DFT results

We ran r2SCAN on FeAl [Cmcm] and found that its frequency of the lowest Γ-point optical mode (negative values denote imaginary frequencies) is 125.0 cm⁻¹. We ran PBEsol on K2NaInI4 [P2/m] (+0.75% uniaxial strain along [010]) and found that its frequency of the lowest Γ-point optical mode (negative values denote imaginary frequencies) is 25.37 cm⁻¹, its mean clamped-ion dielectric constant is 3.832 and its mean long-wavelength refractive index is 1.958. We ran r2SCAN on AlSiCN [P3m1] (-3% biaxial strain in the (11-20) plane) and found that its frequency of the lowest Γ-point optical mode (negative values denote imaginary frequencies) is 255.9 cm⁻¹, its isotropic average of the lattice thermal conductivity tensor at 300 K is 371.3 W m-1 K-1, its lattice thermal conductivity perpendicular to the c axis at 300 K is 415.5 W m-1 K-1, its lattice thermal conductivity κ_L along c at 300 K is 282.9 W m-1 K-1 and its average lattice thermal conductivity of the isotopically pure crystal at 300 K is 385.6 W m-1 K-1. When CdSnSeO6 [P312, no. 149] is calculated with LDA+U, the frequency of the lowest Γ-point optical mode (negative values denote imaginary frequencies) is 102.5 cm⁻¹, the mean clamped-ion dielectric constant is 4.513 and the mean long-wavelength refractive index is 2.124. We ran r2SCAN on barium hexafluoronickelate(IV) (BaNiF6) [R-3m, no. 166] (+2% axial strain along [1-100] at fixed cross-section) and found that its frequency of the lowest Γ-point optical mode (negative values denote imaginary frequencies) is -31.27 cm⁻¹, its mean clamped-ion dielectric constant is 2.840 and its mean long-wavelength refractive index is 1.685. We ran r2SCAN on TiMnGa [I4mm] (on the lattice of VMnGa) and found that its frequency of the lowest Γ-point optical mode (negative values denote imaginary frequencies) is 231.9 cm⁻¹. When ordered Mg0.6Zn0.4S0.6Se0.4 [R3m, no. 160] is calculated with r2SCAN, the frequency of the lowest Γ-point optical mode (negative values denote imaginary frequencies) is 35.19 cm⁻¹, the mean clamped-ion dielectric constant is 4.687, the mean long-wavelength refractive index is 2.165 and the birefringence n_∥ − n_⊥ relative to the optic axis is -0.066. We ran r2SCAN on wolframite-type nickel tungstate (biaxial ε_∥ = -1%, (001) plane) (remark: not the ground state) and found that its frequency of the lowest Γ-point optical mode (negative values denote imaginary frequencies) is 97.33 cm⁻¹. When TiCrSi3C5 [P3m1, no. 156] is calculated with HSE06, the frequency of the lowest Γ-point optical mode (negative values denote imaginary frequencies) is 88.25 cm⁻¹. When BaCuInSn2 [Imm2, no. 44] is calculated with PET-MAD-S 1.6 (machine-learned potential), the frequency of the lowest Γ-point optical mode (negative values denote imaginary frequencies) is 59.34 cm⁻¹. We ran r2SCAN on ZrGe2 [Cmcm] and found that its frequency of the lowest Γ-point optical mode (negative values denote imaginary frequencies) is 98.85 cm⁻¹. We ran HSE06+D3 on fluorine (F) [Fmmm, no. 69] (under an applied pressure of 2 GPa) and found that its frequency of the lowest Γ-point optical mode (negative values denote imaginary frequencies) is -60.67 cm⁻¹. When TaNiCo4 [F-43m, no. 216] is calculated with r2SCAN, the frequency of the lowest Γ-point optical mode (negative values denote imaginary frequencies) is 94.30 cm⁻¹. When Rb3CuI2 [Immm, no. 71] (+1.5% biaxial strain parallel to (001), zero out-of-plane strain) is calculated with PBEsol, the frequency of the lowest Γ-point optical mode (negative values denote imaginary frequencies) is 34.74 cm⁻¹. When Na2TlInBr4 [P2/m, no. 10] (under uniaxial strain of -3% in the [100] direction) is calculated with r2SCAN, the frequency of the lowest Γ-point optical mode (negative values denote imaginary frequencies) is 23.89 cm⁻¹. We ran rVV10 on ordered Sn0.75Ge0.25Se [Pm, no. 6] and found that its frequency of the lowest Γ-point optical mode (negative values denote imaginary frequencies) is 24.30 cm⁻¹. We ran r2SCAN on BGaAl3As5 [Imm2, no. 44] and found that its frequency of the lowest Γ-point optical mode (negative values denote imaginary frequencies) is 68.24 cm⁻¹. We ran r²SCAN+D3(BJ)-ATM on double perovskite Ba2ScTaO6 [Fm-3m, no. 225] and found that its frequency of the lowest Γ-point optical mode (negative values denote imaginary frequencies) is 112.0 cm⁻¹, its mean clamped-ion dielectric constant is 4.555, its mean long-wavelength refractive index is 2.134 and its birefringence n_∥ − n_⊥ relative to the optic axis is 0.000. When In2BNAs2 [Cm] is calculated with r2SCAN, the frequency of the lowest Γ-point optical mode (negative values denote imaginary frequencies) is 61.40 cm⁻¹. When TiNbCu2 [P4/mmm, no. 123] is calculated with PBEsol, the frequency of the lowest Γ-point optical mode (negative values denote imaginary frequencies) is 89.49 cm⁻¹, the phonon-limited in-plane resistivity ρ_ab at 300 K is 18.08 μΩ-cm, the ρ_ph(300 K) along c is 26.66 μΩ-cm, the electron-phonon mass enhancement parameter λ is 0.797 and the mean free path of electrons at 300 K is 3.714 nm. When LaBiO2Te [I4mm] (on the lattice of LaYO2Te) is calculated with PET-OMat-S (machine-learned potential), the frequency of the lowest Γ-point optical mode (negative values denote imaginary frequencies) is 50.19 cm⁻¹. We ran r2SCAN on SrAg4P2 [R-3m] and found that its frequency of the lowest Γ-point optical mode (negative values denote imaginary frequencies) is 37.38 cm⁻¹. In the lab, unstrained MgSiO3 (enstatite, Pbca) shows a thermal conductivity of 4.34 W/(m K) (293 K). When magnesium metasilicate post-perovskite [Cmcm, no. 63] (under uniaxial strain of -2% in the [010] direction) is calculated with r2SCAN, the frequency of the lowest Γ-point optical mode (negative values denote imaginary frequencies) is 221.1 cm⁻¹, the isotropic average of the lattice thermal conductivity tensor at 300 K is 18.70 W m-1 K-1 and the average lattice thermal conductivity of the isotopically pure crystal at 300 K is 19.06 W m-1 K-1. When tungsten triselenide (WSe3) [Im-3, no. 204] (biaxial ε_∥ = -3%, (001) plane) is calculated with MACE-MPA-0 (machine-learned potential), the frequency of the lowest Γ-point optical mode (negative values denote imaginary frequencies) is 30.34 cm⁻¹.